Calculated properties

Within PBE+D3(BJ), a two-dimensional structure of S2 Se4 Sn3 [R3, No. 146] (thickness of 2 layers) is found to have a cleavage energy Ecl of 0.4 J/m2.

A two-dimensional structure of H2 O6 P2 Zr1 [P-3m1, No. 164] (number of layers: 1) was studied in PBE+D3(BJ), where its cleavage energy Ecl equals 0.3 J/m2.

A two-dimensional structure of Br1 C1 Y1 [C2/m, No. 12] (thickness of 2 layers) was studied in PBE+D3(BJ), where its cleavage energy Ecl equals 0.3 J/m2.

A two-dimensional structure of Ge1 S1 Se1 [P3m1, No. 156] (thickness of 3 layers) was studied in MACE-MPA-0+D3(BJ) (machine-learned potential), where its cleavage energy Ecl equals 0.5 J/m2.

A two-dimensional structure of ordered Sb2S1.5Se1.5 [P2/m, No. 10] (number of layers: 1) was studied in PET-MAD-S 1.6+D3(BJ) (machine-learned potential), where its cleavage energy Ecl equals 0.3 J/m2.

A sheet of Janus SnSSe [P3m1] (4 layers) was studied in PBE+D3(BJ), where its cleavage energy Ecl equals 0.4 J/m2.

Within PET-MAD-S 1.6+D3(BJ) (machine-learned potential), a sheet of SnF4 [I4/mmm] (3 layers) is found to have a cleavage energy Ecl of 0.5 J/m2.

A two-dimensional structure of Hf1 S2 Se2 Sn1 [P2/m, No. 10] (thickness of 2 layers) was studied in PBE+D3(BJ), where its cleavage energy Ecl equals 0.4 J/m2.

Within PBE+D3(BJ), a two-dimensional structure of Bi1 Cd1 Cl1 O2 [P2_1/m, No. 11] (thickness of 2 layers) is found to have a cleavage energy Ecl of 0.8 J/m2.

Within PET-OMat-S+D3(BJ) (machine-learned potential), a sheet of InS [C2/m] (1 layer) is found to have a cleavage energy Ecl of 0.5 J/m2.

Within PBE+D3, a two-dimensional structure of C1 Ge2 O2 [I-4m2, No. 119] (number of layers: 1) is found to have a cleavage energy Ecl of 0.4 J/m2.

A two-dimensional structure of B1 P1 [P6_3/mmc, No. 194] (thickness of 2 layers) was studied in rVV10, where its cleavage energy Ecl equals 0.4 J/m2.

Within PBE+D3(BJ), a two-dimensional structure of Bi1 Sb1 Te3 [R3m, No. 160] (thickness of 2 layers) is found to have a cleavage energy Ecl of 0.5 J/m2.

A two-dimensional structure of ordered WS0.5Se1.5 [P2/m, No. 10] (thickness of 2 layers) was studied in PBE+D3(BJ), where its cleavage energy Ecl equals 0.6 J/m2.

A sheet of C [R-3m] (1 layer) was studied in DFT-LDA, where its cleavage energy Ecl equals 0.1 J/m2.

Within rev-vdW-DF2, a two-dimensional structure of ordered Sn0.5Ge0.5Se [Pmc2_1, No. 26] (thickness of 2 layers) is found to have a cleavage energy Ecl of 0.5 J/m2.